Q: What does rev-vdW-DF2 give for SiHCl2 adsorbed on Si-terminated tetragonal MoSi2(112) precovered with 4.0 N(CH3)2 per nm² (A = 1.24 nm²)?
A: The nearest-neighbour distance from adsorbate Si to surface Si is 2.36 Å, the length of the longest Cl-Si bond within the adsorbed species is 2.10 Å and the d(Si–H) in the adsorbate is 1.48 Å.

Q: What does HSE06 on r2SCAN+rVV10 geometries give for wurtzite AlN with B on 16.7% of the cation sites ((0001) film at +2% biaxial strain, one quasi-random Al40B8N48 cell, uniform polarization reversal through the layered hexagonal structure)?
A: The calculated band gap (at the transition state) is 4.34 eV.

Q: What does r2SCAN give for an O atom (bonded to 1 In and 3 Zn; 3.06 Å from the defect) at interstitial H (charge -1; as a hydroxyl; nearest metals Zn at 2.5 Å, Zn at 2.6 Å, Zn at 2.7 Å, Ga at 2.8 Å and Ga at 2.8 Å) in a-In–Ga–Zn–O with cation ratio In:Ga:Zn = 1:3:6 (remark: such values missed their lab check; a learned potential made the glass; metals trap two of the electrons, and in HSE06 such forms are almost never as stable as charge +1)?
A: The oxygen-17 quadrupolar coupling C_Q is -1.74 MHz and the ηQ is 0.74.

Q: What does PBEsol give for randomly placed interstitial O atoms in cobalt silicide (CoSi₂) in Fm3̄m, no. 225 (2.9 for every 100 atomic sites of the perfect crystal)?
A: The density of states at the Fermi level is 0.30 states/(eV atom).